Calculated properties

Cd2Sn6SSe5Te2 in Pm, on the lattice of Sn6Ge2SSe5Te2 / r2SCAN / ⟨d_NN⟩: 2.718 Å / average distance from the Cd site to its 3 nearest neighbors: 2.644 Å
Zr6Au2Cu in C2/m, +2.4% shear strain between [010] and [100] / PBE / ⟨d_NN⟩: 2.939 Å / shortest Zr–X distance (X in the first shell): 2.936 Å / largest Zr–ligand distance in the first coordination shell: 3.359 Å
KYMo2O6 in P-6m2, on the lattice of KYMn2O6 / PBE / ⟨d_NN⟩: 2.139 Å / average distance from the Mo site to its 6 nearest neighbors: 2.007 Å
Sn3Si5 in Cm, using the Ge3Si5 cell parameters / PBEsol / ⟨d_NN⟩: 2.314 Å / average distance from the Sn site to its 4 nearest neighbors: 2.481 Å
WMoSeSTe2 in P3m1, +1.6% uniaxial strain along [11-20], other dimensions held / rev-vdW-DF2 / ⟨d_NN⟩: 2.573 Å / shortest Mo–X distance (X in the first shell): 2.442 Å / largest Mo–ligand distance in the first coordination shell: 2.734 Å
TaW2N3 in P-6m2, +2% uniaxial strain along [0001], other dimensions held / PBEsol / ⟨d_NN⟩: 2.200 Å / shortest N–X distance (X in the first shell): 2.173 Å / largest N–ligand distance in the first coordination shell: 2.253 Å
InGaAsSb in P3m1, [0001]–[1-100] shear strain: +4.5% / PBEsol / ⟨d_NN⟩: 2.549 Å / shortest Sb–X distance (X in the first shell): 2.634 Å / largest Sb–ligand distance in the first coordination shell: 2.827 Å
Pb2SSe in P4/nmm, [100]–[001] shear strain: +0.75% / rVV10 / ⟨d_NN⟩: 3.020 Å / shortest S–X distance (X in the first shell): 2.989 Å / largest S–ligand distance in the first coordination shell: 3.072 Å
hcp zirconium, [0001]–[1-100] shear strain: +2.25% / PBE / ⟨d_NN⟩: 3.156 Å / shortest Zr–X distance (X in the first shell): 3.156 Å / largest Zr–ligand distance in the first coordination shell: 3.233 Å
YSbTe2Se, nanosheet / r2SCAN / ⟨d_NN⟩: 2.940 Å / out-of-plane distance between the outermost atoms: 7.019 Å / lattice parameter a: 4.281 Å / average distance from the Y site to its 6 nearest neighbors: 2.996 Å
MgZn3O4 in P3m1, +1.6% biaxial strain in (0001), no Poisson relaxation / r2SCAN / ⟨d_NN⟩: 1.995 Å / shortest Zn–X distance (X in the first shell): 1.997 Å / largest Zn–ligand distance in the first coordination shell: 2.008 Å
TaNbMo2P4 in Amm2, +3% biaxial strain in (001), no Poisson relaxation / r2SCAN / ⟨d_NN⟩: 2.527 Å / shortest Nb–X distance (X in the first shell): 2.563 Å / largest Nb–ligand distance in the first coordination shell: 2.581 Å
MnFe2Ni3 in C2/m, -1.5% biaxial strain in (100), no Poisson relaxation / PBEsol / ⟨d_NN⟩: 2.434 Å / shortest Fe–X distance (X in the first shell): 2.416 Å / largest Fe–ligand distance in the first coordination shell: 2.506 Å
InAlPSb in R3m, on the lattice of InGaPSb / PBE / ⟨d_NN⟩: 2.509 Å / average distance from the Al site to its 4 nearest neighbors: 2.589 Å
cubic cesium silver antimony chloride, [110]–[001] shear strain: +1.8% / PBEsol / ⟨d_NN⟩: 2.854 Å / shortest Sb–X distance (X in the first shell): 2.639 Å / largest Sb–ligand distance in the first coordination shell: 2.639 Å
SnSi7 in Pm, +1% biaxial strain in (001), no Poisson relaxation / PBEsol / ⟨d_NN⟩: 2.389 Å / shortest Si–X distance (X in the first shell): 2.324 Å / largest Si–ligand distance in the first coordination shell: 2.588 Å